Calculated properties

Crystal  Symmetry  Functional  Calculated optical band gap (G0W0-BSE) [eV]  Lowest direct exciton energy (G0W0+BSE) [eV]  Calculated excitonic binding energy entering the optical bandgap [eV]
Sn<sub>2</sub>O<sub>3</sub> (tin sesquioxide)  R-3  G0W0 with the Bethe-Salpeter equation (from r²SCAN)  4.08  4.08  0.35